First-principles data

Crystal & Symmetry & Case & Theory & Remark & Result \\
\hline
RbCuZnS$_2$ & Cmme & - & HLE16 & doubtful & m$_h$* (harmonic average over directions) 1.667 m₀ \\
Zr2NbIn & P4/mmm & (110) surface, 12.4 Å film & rMS-RPBEl & - & DOS near E$_F$ (about ±0.2 eV) 1.165 states/eV per atom \\